BeAl2SiP4 (Pc), carriers: holes
functional: a model fitted to full electron-phonon transport (PBEsol, on bands fitted to HSE06's, with spin-orbit coupling)
peak directionally averaged thermoelectric power factor for holes, predicted by a model fit to full matrix elements: 19 μW/(cm K²)

ZnBeSe2 (Pmc2_1), carriers: holes
functional: a model fitted to full electron-phonon transport (PBEsol, on bands fitted to HSE06's, with spin-orbit coupling)
peak directionally averaged thermoelectric power factor for holes, predicted by a model fit to full matrix elements: 6.6 μW/(cm K²)